At the HSE06-D3(BJ)//r²SCAN+rVV10 with a ωB97M-V cluster correction level, the etch step (*O)(*Si)(*SiCl)SiCl + HCl(g) → (*O)(*SiCl)SiCl2 + *SiH (HCl breaking the Si-Si back bond; O inserted in one of its back bonds) on Si(100)(2×1) with two Cl atoms per dimer (one on each Si) (1.18 nm² cell) (remark: r2SCAN+rVV10 missed its lab check on barriers; a lower path may exist) shows an activation barrier (from the adsorbed state) of 2.19 eV, a transition-state energy (relative to the separated reactants) of 2.05 eV, a reverse barrier of 2.69 eV and an overall barrier (largest rise from any state to a later one) of 2.19 eV.